| Crystal | Space group | Functional | Remark | Electrical resistivity due to phonon scattering at 373 K, current along a [uOhm cm] | Phonon-limited electrical resistivity along c at 373 K [uOhm cm] | Direction-averaged phonon-limited resistivity at 373 K [uOhm cm] |
|---|---|---|---|---|---|---|
| Ru$_{2}$B$_{3}$ | P6$_{3}$/mmc | r2SCAN+SOC + Boltzmann transport | the same calculation in r2SCAN missed its lab check | 5.92 | 12.0 | 7.12 |